Simulation summary

manganese nickel silicide (MnNiSi2) in Cm, #8
functional: r2SCAN meta-GGA
mean Bader basin volume (Mn): 10.6 Å³
mean Bader basin volume (Ni): 11.3 Å³
mean Bader basin volume (Si): 11.2 Å³

C2KN7O2 in P21/c, #14
functional: r2SCAN meta-GGA
mean Bader basin volume (K): 20.6 Å³
mean Bader basin volume (C): 5.6 Å³
mean Bader basin volume (O): 17.1 Å³
mean Bader basin volume (N): 14.1 Å³